DFT results

Within HSE06-D3(BJ)//r2SCAN+rVV10, the reaction Zn-O-H* + GaMe3 → Zn-O-GaMe2* + CH4 (next cycle's ligand exchange; following O-H* + ZnMe2 → O-ZnMe* + CH4 and then O-ZnMe* + H2O → O-Zn(OH)* + CH4; the grafted Zn is bonded to one O and one OH of the surface) on α-cristobalite SiO2(101) with 4.9 single silanols per nm² (1.63 nm² cell) is found to have a calculated gap of the thin slab with its surface states (before the step) of 6.74 eV, a highest occupied level of the slab (before the step, relative to vacuum) of -8.38 eV, a lowest unoccupied level of the slab (before the step, relative to vacuum) of -1.64 eV, a calculated gap of the thin slab with its surface states (at the transition state) of 5.29 eV, a calculated gap of the thin slab with its surface states (after the step, with any gaseous product gone) of 5.65 eV and a highest occupied level of the slab (after the step, with any gaseous product gone, relative to vacuum) of -7.11 eV. Within HSE06-D3(BJ)//r2SCAN+rVV10, the etch step I2(g) → I (on a further Si) + I (on a further Si), with the surface's Si-Si parted, and Si-H formed (the first reaction of I2 near the Si-Si back bond of (*Si)(*SiH)2SiI) on slab of Si(110) whose top-layer atoms are each capped with one H (simulation box with 1.25 nm² in-plane area) (remark: its k-points omit Γ, so the gap may be too wide) is found to have a calculated gap of the thin slab with its surface states (before the step) of 2.50 eV, a highest occupied level of the slab (before the step, relative to vacuum) of -5.71 eV, a lowest unoccupied level of the slab (before the step, relative to vacuum) of -3.20 eV and a calculated gap of the thin slab with its surface states (with the products adsorbed) of 1.56 eV. Within HSE06-D3(BJ)//r2SCAN+rVV10, the etch step (*Ge)(*Si)(*SiH)GeF + HF(g) + H2O(g) → (*Ge)(*Si)GeF2 + *SiH2 + H2O(g) (HF breaking the Ge-Si dimer bond, with H2O as the proton's relay) on (100) surface of Si₀.₅Ge₀.₅ in the 2×1 reconstruction with one H at each end of every dimer (reacting Ge (pre-reaction bonds Ge–F 1.77, Ge–Si 2.40/2.46, Ge–Ge 2.44 Å), 2.46 Å bond broken, 1.22 nm² slab cell) (remark: its k-points omit Γ, so the gap may be too wide; one random arrangement of the alloy) is found to have a calculated gap of the thin slab with its surface states (before the step) of 2.03 eV, a highest occupied level of the slab (before the step, relative to vacuum) of -5.60 eV, a lowest unoccupied level of the slab (before the step, relative to vacuum) of -3.56 eV, a calculated gap of the thin slab with its surface states (at the transition state) of 2.05 eV, a calculated gap of the thin slab with its surface states (after the step, with any gaseous product gone) of 2.13 eV and a highest occupied level of the slab (after the step, with any gaseous product gone, relative to vacuum) of -5.65 eV. Within r2SCAN+rVV10, the reaction AlMe3 → AlMe2* + Me* (dissociative adsorption) on clean anatase TiO₂(101) (simulation box cross-sectional area: 1.16 nm2) is found to have a calculated gap of the thin slab with its surface states (before the step) of 2.89 eV, a calculated gap of the thin slab with its surface states (at the transition state) of 1.90 eV and a calculated gap of the thin slab with its surface states (with the products adsorbed) of 1.78 eV.